Simulation summary

With harmonic transition-state theory on r²SCAN+rVV10//rev-vdW-DF2, we obtain for HCl* + * → Cl* + H* on Al/Ni-terminated NiAl(110), with * a surface site (remark: the same calculation in rev-vdW-DF2 missed its lab check on barriers) a log10 of the forward rate coefficient in s⁻¹ at 200 °C of 11.8, a log10 of the forward rate coefficient in s⁻¹ at 300 °C of 11.9, a log10 of the forward rate coefficient in s⁻¹ at 400 °C of 12.0, a log₁₀(k_−1/s⁻¹), reverse step, per site with θ = 1 for each reacting adsorbate, T = 300 °C of 1.0 and a log₁₀ of the surface reaction probability per collision from the gas phase at 300 °C of -0.3.
Calculations on the splitting of adsorbed N$_{2}$ into 2 adsorbed nitrogen atoms on the iridium (111) surface carrying 3.9 NH species per square nanometer (A = 1.03 nm²) with harmonic transition-state theory on optB88-vdW//rev-vdW-DF2 (remark: the same calculation in rev-vdW-DF2 missed its lab check on clean surfaces' barriers; the layer rearranges into a lower form than its reference; the barrier may be far too high, as the path may not begin at the reactant's lowest pose; counts from the reactant's rearranged layer; the top may be too high, as its layer is in a higher form than the reactant's; the search may have missed a lower arrangement of the layer) yield a log10 of the forward rate coefficient in s⁻¹ at 200 °C of -19.2, a log10 of the forward rate coefficient in s⁻¹ at 300 °C of -13.7, a log10 of the forward rate coefficient in s⁻¹ at 400 °C of -9.9 and a log₁₀(k_−1/s⁻¹), reverse step, per site with θ = 1 for each reacting adsorbate, T = 300 °C of -7.8.
Calculations on the reaction MoO2Cl2* → MoOCl2* + O* on Mo(111) with harmonic transition-state theory on r²SCAN+rVV10//rev-vdW-DF2 (remark: the same calculation in rev-vdW-DF2 missed its lab check on barriers; it probably has a faster way to split) yield a log10 of the forward rate coefficient in s⁻¹ at 200 °C of 6.5, a log10 of the forward rate coefficient in s⁻¹ at 300 °C of 7.6, a log10 of the forward rate coefficient in s⁻¹ at 400 °C of 8.5, a log₁₀(k_−1/s⁻¹), reverse step, per site with θ = 1 for each reacting adsorbate, T = 300 °C of 5.7 and a log₁₀ of the surface reaction probability per collision from the gas phase at 300 °C of 0.0.
Calculations on Rh(CH$_{2}$CHCH$_{2}$)$_{2}$(ads) → Rh(CH$_{2}$CHCH$_{2}$)(CH$_{2}$CHCH)(ads) + H(ads) on the Rh(211) surface with harmonic transition-state theory on optB88-vdW//rev-vdW-DF2 (remark: the same calculation in rev-vdW-DF2 missed its lab check on barriers) yield a log10 of the forward rate coefficient in s⁻¹ at 200 °C of 8.3, a log10 of the forward rate coefficient in s⁻¹ at 300 °C of 9.2, a log10 of the forward rate coefficient in s⁻¹ at 400 °C of 9.8 and a log₁₀(k_−1/s⁻¹), reverse step, per site with θ = 1 for each reacting adsorbate, T = 300 °C of 6.5.
With harmonic transition-state theory on r²SCAN+rVV10//rev-vdW-DF2, we obtain for the reaction CF2CO* → CFCO* + F* on Ru(0001) (remark: the same calculation in rev-vdW-DF2 missed its lab check on barriers) a log10 of the forward rate coefficient in s⁻¹ at 200 °C of 8.8, a log10 of the forward rate coefficient in s⁻¹ at 300 °C of 9.6, a log10 of the forward rate coefficient in s⁻¹ at 400 °C of 10.1, a log₁₀(k_−1/s⁻¹), reverse step, per site with θ = 1 for each reacting adsorbate, T = 300 °C of 1.3 and a log₁₀ of the surface reaction probability per collision from the gas phase at 300 °C of 0.0.
With harmonic transition-state theory on rev-vdW-DF2, we obtain for the reaction CH3CH* → CH3* + CH* on W(110) (remark: this method missed its lab check on barriers) a log10 of the forward rate coefficient in s⁻¹ at 200 °C of 4.4, a log10 of the forward rate coefficient in s⁻¹ at 300 °C of 6.0, a log10 of the forward rate coefficient in s⁻¹ at 400 °C of 7.2 and a log₁₀(k_−1/s⁻¹), reverse step, per site with θ = 1 for each reacting adsorbate, T = 300 °C of -3.7.
Calculations on the elementary step NH$_{3}$* + Cl* → NH$_{2}$* + HCl* on β-Mo$_{2}$N(001) with mixed Mo/N termination with harmonic transition-state theory on rev-vdW-DF2 (remark: this method missed its lab check on barriers; the program warned about an electronic state) yield a log10(k$_{f}$/s⁻¹) at 200 °C, per site at unit coverages of -5.1, a log10(k$_{f}$/s⁻¹) at 300 °C, per site at unit coverages of -2.1 and a log10(k$_{f}$/s⁻¹) at 400 °C, per site at unit coverages of -0.1.
Calculations on SiCl$_{4}$(ads) → SiCl$_{3}$(ads) + Cl(ads) on the Co(0001) surface with harmonic transition-state theory on r²SCAN+rVV10//rev-vdW-DF2 (remark: the same calculation in rev-vdW-DF2 missed its lab check on barriers; DFT didn't follow the whole path) yield a log10 of the forward rate coefficient in s⁻¹ at 200 °C of 8.2, a log10 of the forward rate coefficient in s⁻¹ at 300 °C of 9.0, a log10 of the forward rate coefficient in s⁻¹ at 400 °C of 9.6, a log₁₀(k_−1/s⁻¹), reverse step, per site with θ = 1 for each reacting adsorbate, T = 300 °C of -7.8 and a log₁₀ of the surface reaction probability per collision from the gas phase at 300 °C of -2.2.
Calculations on the reaction SiF2* → SiF* + F* on Si-terminated C54-TiSi2(111) with harmonic transition-state theory on rev-vdW-DF2 (remark: this method missed its lab check on barriers; the surface itself rearranges) yield a log10 of the forward rate coefficient in s⁻¹ at 200 °C of 2.9, a log10 of the forward rate coefficient in s⁻¹ at 300 °C of 4.5, a log10 of the forward rate coefficient in s⁻¹ at 400 °C of 5.6, a log₁₀(k_−1/s⁻¹), reverse step, per site with θ = 1 for each reacting adsorbate, T = 300 °C of 8.5 and a log₁₀ of the surface reaction probability per collision from the gas phase at 300 °C of 0.0.
With harmonic transition-state theory on r²SCAN+rVV10//rev-vdW-DF2, we obtain for the elementary step SiCl$_{2}$I* + * → SiClI* + Cl* on tetragonal MoSi$_{2}$(112) with Si termination (remark: the same calculation in rev-vdW-DF2 missed its lab check on barriers; the saddle has no imaginary mode on a rigid slab) a log10 of the forward rate coefficient in s⁻¹ at 200 °C of 10.5, a log10 of the forward rate coefficient in s⁻¹ at 300 °C of 10.8, a log10 of the forward rate coefficient in s⁻¹ at 400 °C of 11.1 and a log₁₀(k_−1/s⁻¹), reverse step, per site with θ = 1 for each reacting adsorbate, T = 300 °C of 7.1.
Calculations on Al(CH$_{3}$)Cl* → AlCl* + CH$_{3}$* on Cu(111) with harmonic transition-state theory on RPBE//rev-vdW-DF2 yield a log10 of the forward rate coefficient in s⁻¹ at 200 °C of 2.9, a log10 of the forward rate coefficient in s⁻¹ at 300 °C of 4.5, a log10 of the forward rate coefficient in s⁻¹ at 400 °C of 5.6 and a log₁₀(k_−1/s⁻¹), reverse step, per site with θ = 1 for each reacting adsorbate, T = 300 °C of 10.4.
Calculations on the reaction SiH3CH3* → SiH2CH3* + H* on Ni-terminated δ-Ni2Si(100) (axes b < a < c) with harmonic transition-state theory on optB88-vdW//rev-vdW-DF2 (remark: the same calculation in rev-vdW-DF2 missed its lab check on barriers; it probably has a faster way to split) yield a log10 of the forward rate coefficient in s⁻¹ at 200 °C of 11.3, a log10 of the forward rate coefficient in s⁻¹ at 300 °C of 11.6, a log10 of the forward rate coefficient in s⁻¹ at 400 °C of 11.9, a log₁₀(k_−1/s⁻¹), reverse step, per site with θ = 1 for each reacting adsorbate, T = 300 °C of 8.6 and a log₁₀ of the surface reaction probability per collision from the gas phase at 300 °C of 0.0.
With harmonic transition-state theory on RPBE//rev-vdW-DF2, we obtain for SiHI(ads) → SiH(ads) + I(ads) on NiSi(010) (Ni/Si termination, b < a < c) a log10 of the forward rate coefficient in s⁻¹ at 200 °C of 10.5, a log10 of the forward rate coefficient in s⁻¹ at 300 °C of 10.9, a log10 of the forward rate coefficient in s⁻¹ at 400 °C of 11.1 and a log₁₀(k_−1/s⁻¹), reverse step, per site with θ = 1 for each reacting adsorbate, T = 300 °C of 7.9.
With harmonic transition-state theory on optB88-vdW//rev-vdW-DF2, we obtain for cyclo[CH(SiI$_{2}$)CHCHCHCH]* → C5H5* + SiI$_{2}$* on the Si-terminated (011) surface of MnP-type RhSi (b < a < c) (remark: the same calculation in rev-vdW-DF2 missed its lab check on barriers) a log10 of the forward rate coefficient in s⁻¹ at 200 °C of 2.9, a log10 of the forward rate coefficient in s⁻¹ at 300 °C of 4.8, a log10 of the forward rate coefficient in s⁻¹ at 400 °C of 6.1 and a log₁₀(k_−1/s⁻¹), reverse step, per site with θ = 1 for each reacting adsorbate, T = 300 °C of 8.4.